DFT (r2SCAN) run on nickel monosilicide [Pnma], Ge_Si–C_Ni pair with C off-center, MnP-type structure, 96-site supercell, pair separation 4.18 Å, lattice-site separation 3.48 Å, no shared host neighbors, C coordinated by 4 Si and 1 Ni finished: shortest C-Si distance = 1.89 Å, displacement of C off the lattice site = 0.92 Å